{"formula": "CsNH2", "sg": "P21/m, No. 11", "xc": "the Bethe-Salpeter equation (on r²SCAN's bands)", "total oscillator strength of the first bright exciton [per nm³]": 1.03, "height of the lowest singlet exciton above the lowest triplet [meV]": 272.4, "binding energy of the lowest singlet exciton by the Bethe-Salpeter equation [eV]": 0.795, "height of the first bright exciton above the lowest singlet [meV]": 122}
{"formula": "sodium aurate (NaAuO2)", "sg": "Cmcm, No. 63", "xc": "DFT (r2SCAN)", "formation energy [eV/atom]": -0.9}